Calculated properties

We ran r2SCAN meta-GGA on Zr2ZnAs (Amm2) and found that its shear modulus is 68.8 GPa, its Young's modulus is 175 GPa, its Poisson ratio is 0.27, its density is 7.20 g/cm³, its hydrostatic bulk modulus is 129 GPa and its universal anisotropy index is 0.90. When Ti3Ta2Nb7 (Immm) is calculated with r2SCAN meta-GGA, the shear modulus is 35.9 GPa, the Young's modulus is 100 GPa, the Poisson ratio is 0.40, the density is 9.00 g/cm³, the hydrostatic bulk modulus is 160 GPa and the universal anisotropy index is 0.68.